First-principles data

* rhombohedral ordered Sn0.5Ge0.5 in R3m, #160, (0001)-plane biaxial strain: +3%, cell clamped out of plane: PBEsol density of electronic states g(E) within roughly 0.2 eV on either side of the Fermi level 0.182 states/eV per atom, mean in-plane stress σ∥ (positive = tensile) 2.971 GPa